compound  case  functional  remark  result
bare Mo(110)  reaction InMe3 → InMe2* + Me* (InMe3 = trimethylindium) at a full inhibitor layer of (dimethylamino)trimethylsilane (bound by SiMe3(NMe2) → SiC5H14N* + ½ H2; 2.0 per nm²), 1.54 nm² cell, gas at 10 Pa  transition-state theory on rev-vdW-DF2//r2SCAN+rVV10  not checked against measurements; from a constrained structure, not a true saddle; the inhibitors move aside, over an unknown barrier; the top may be a constrained point on the way into the layer; with estimated vibrations  activation energy of the reaction from the adsorbed state, from the local Arrhenius slope at 250 °C 0.66 eV; log10 of the rate constant from the adsorbed state in s⁻¹ at 250 °C 4.7; decadic logarithm of the reaction probability per incident molecule at 250 °C -9.3
reaction Ni(CH2CHCH2)(Cp)* → Ni(cyclo[CCHCHCHCH])(CH2CHCH2)* + H* on Al/Ni-terminated NiAl(110) precovered with 3.2 I per nm²  surface cell area 0.94 nm²  harmonic transition-state theory on optB88-vdW//rev-vdW-DF2  the same calculation in rev-vdW-DF2 missed its lab check on clean surfaces' barriers; the layer rearranges into a higher form than its reference, and a lower one may exist  log10 of the reverse rate constant in s⁻¹ at 300 °C, per site at unit coverages 2.4
Mg-doped wurtzite ZnO with Mg on 50% of cation sites  (0001) film, in-plane biaxial strain +2%, a single quasi-random Zn24Mg24O48 configuration, best (lowest) unconstrained path found for reversing P in 48 f.u.  r2SCAN+rVV10  -  volume per cation at the transition state 23.56 Å^3; saddle-point c/a ratio 1.497; calculated band-gap energy (at the transition state) 2.49 eV
amorphous phase of In-Ga-Zn-O with 3:1:1 cation stoichiometry  O atom (bonded to 2 In, 1 Ga and 1 Zn; 3.39 Å from the defect) at an O vacancy (charge 0; the missing O was bonded to 3 In; nearest metals In at 1.9 Å, In at 1.9 Å, In at 2.0 Å, Ga at 3.5 Å and In at 3.8 Å)  r²SCAN  such values missed their lab check; a learned potential made the glass  ¹⁷O quadrupole coupling C_Q (eQV_zz/h) 2.90 MHz; electric-field-gradient (EFG) asymmetry η 0.70
amorphous InGaZnO4 cooled from the melt at 3 K/ps  Zn atom (bonded to 4 O at 1.90 to 2.17 Å), non-defective cell, melt-quench realization 5  r2SCAN with semicore states  such values missed their lab check; a learned potential made the glass  C_Q(⁶⁷Zn) 27.5 MHz
reaction H2O2 + Ge(OH)3(SGeH3) → Ge(OH)3(OOH) + SH(GeH3) in aqueous solution  un-ionized molecules at 1 M in pure water, without explicit solvation  r2SCAN-D4/SMD//B3LYP-D4  checked against only a few measurements  G(products) − G(reactants) at 25 °C 21.0 kJ/mol
gas-phase insertion pathway from SiH2Cl2 + SiCl2 to SiHCl2SiHCl2  -  CCSD(T)//ωB97X-D3(BJ)  the same calculation in ωB97M-V missed its lab check on activation energies  enthalpy of the singlet transition state relative to the separated reactants at 298 K 73.6 kJ/mol
m-HfO2 (111) slab in vacuum (P21/c, 8 cation layers)  H2O uptake: 4 per 49 Å² per face  r2SCAN+rVV10  not checked against measurements  mean interplanar spacing of cation planes 1 and 2 over both film surfaces, indexed from each surface inwards 2.816 Å; mean interplanar spacing of cation planes 2 and 3 over both film surfaces, indexed from each surface inwards 2.815 Å; mean interplanar spacing of cation planes 3 and 4 over both film surfaces, indexed from each surface inwards 2.812 Å; mean interplanar spacing of cation planes 4 and 5 over both film surfaces, indexed from each surface inwards 2.812 Å
gas-phase reaction InCl2(OMe) → InHCl2 + HCHO  -  ωB97M(2)//PBE0-D3(BJ)  not checked against measurements  one-step enthalpic barrier at 298 K 139.4 kJ/mol
ZrO2 in the monoclinic P21/c phase with cation-site fractions of 12.5% Al and 6.25% Si and a compensating O-site vacancy fraction of 3.12%  no applied stress, one SQS realization with cell contents Zr26Al4Si2O62  LDA  linear only in small fields  direction-averaged clamped-strain static permittivity 19.7; smallest principal component of the clamped static dielectric tensor 17.1; median principal value of the static relative permittivity tensor, constant strain 20.1; highest principal static relative permittivity at constant strain 21.7
cluster of 3 Ru atoms on a 4H-SiC(0001) surface whose top-layer Si atoms are each terminated by a single H  lowest energy found, reactions with the surface allowed  GGA-PBEsol  the same calculation in r2SCAN+rVV10 missed its lab check; it reacts with the surface, and a lower structure may well be missing  Eb/n relative to isolated adatoms (positive = attractive) 1.37 eV; formation energy per atom relative to the bulk metal 2.21 eV; Eb = (E_slab + n E_atom − E_cluster/slab)/n 5.56 eV
Nd-doped zinc-blende GaN (33.3% of cations replaced)  no applied stress, one SQS realization with cell contents Ga32Nd16N48  r2SCAN+rVV10  not checked against measurements; sensitive to the k-mesh or electronic state  relative energy with respect to the wurtzite phase 51.5 meV per formula unit